DFT results

compound & case & theory & remark & mixing energy relative to isostructural Zr3Se2S4 and Pt3Se2S4 sheets [meV per atom] \\
\hline
ZrPt2Se2S4 & isolated sheet & MS2 & doubtful: it includes the strain energy of another functional's geometry & 54.47 \\